Crystal; Space group; Case; Method; Remark; Result
dimerized Si(100)-(2×1) with one terminal Si-H bond per dimer atom; -; "etch step (*Si)2(*SiH)SnH + H(g) → (*Si)2SnH2 + *SiH• (H• breaking the Sn-Si dimer bond, from the Sn side; Sn in place of the reacting Si atom), in-plane cell area of 1.18 nm²"; r²SCAN+rVV10; -; Δμ_⊥ per cell (initial surface → adsorbed products, outward positive) -0.02 e Å
rhombohedral YOF; -; P-on-O substitution; HSE06; "the host's gap may be too narrow; not checked against measurements"; "ε(5+/+) − E_v 3.04 eV; E_c − ε(5+/+) 3.59 eV"
amorphous indium zinc oxide (1:5 In:Zn) with one O replaced by Cl; -; on a fourfold-coordinated O site with Zn neighbors at 1.94, 1.94, 2.03 and 2.14 Å in the defect-free host; HSE06; "a learned potential made the glass; not checked against measurements; one site in one model; includes a lasting rearrangement of the glass"; reaction energy for filling the oxygen vacancy with ½Cl2 (charge state +2 → +1, Fermi level at the CBM, negative if favorable) -1.85 eV
wurtzite Al0.67Sc0.33N with As on 2.08% of the anion sites; -; stress-free, one quasi-random Al32Sc16N47As cell, lowest unconstrained path found for polarization reversal in 48 formula units; r²SCAN+rVV10; not checked against measurements; polarization reversal barrier 58.8 meV per formula unit
hydroxylated α-Al2O3(0001) surface with 15.3 bridging OH groups per nm²; -; "band of the Al-O stretch of OH bonded to two Al (mixed with the bend of OH bonded to two Al; 2 modes per cell) at the reacting site after the step Ru(dmbd)(CO)3 → Ru(dmbd)(CO)2* + CO (dmbd = 2,3-dimethylbutadiene), simulation cell of 1.4 nm²"; PBEsol; the product may have lower forms; average length of the stretching bonds 1.826 angstrom
WF6 on fluorinated r-GeO2(110) with terminal and bridging F densities of 5.6 and 5.6 nm⁻²; -; coverage 0.93 × 10¹⁴ cm⁻², molecular state; rev-vdW-DF2//r²SCAN+rVV10; "not checked against measurements; depends on the slab's thickness"; adsorption energy E_ads (negative = exothermic) -0.22 eV
reaction Hf(MeCp)* → Hf(cyclo[C(CH2)CHCHCHCH])* + H* on Si-terminated HfSi(210) (axes b < c < a); -; -; r²SCAN+rVV10//rev-vdW-DF2; this method puts whole depositions too far uphill; reaction energy with each species adsorbed separately -0.01 eV
diamond-cubic Ge; Fd-3m; S on Ge's site next to a vacancy of Ge, at the measured lattice, charge +1, spin 1/2, about Cs symmetry, nucleus: Ge with 4 Ge at 2.44 to 2.48 Å, 2.48 Å from the atom with the most spin, mean of 2 alike; DD-PBE0 on HSE06 geometries; "probably depends on the cell's size; sensitive to the k-mesh; rough, as it's sensitive to the k-mesh; the isotropic part lacks core polarization"; "isotropic ⁷³Ge hyperfine constant -7.04 MHz; uniaxial part (A∥ − A_iso)/2 of the Ge-73 hyperfine tensor -2.14 MHz"